Computed values

Crystal; Case; Method; Remark; dTS(N–H), reacting atoms [angstrom]; dTS(O–H), reacting atoms [angstrom]
amorphous HfO2 film surface with an areal OH density of 6.7/nm²; "reaction Hf(NMe2)4 → HfC8H24N4(H)* (in which the surface's O-H bond parts, with what it took from the surface in brackets; Hf(NMe2)4 = tetrakis(dimethylamido)hafnium) at a full inhibitor layer of aniline (bound by aniline + OH* → C6H6N* + H2O; 4.2 per nm²), simulation cell cross-section 1.19 nm²"; r²SCAN+rVV10; one patch of a glass that a learned potential made; 1.38; 1.20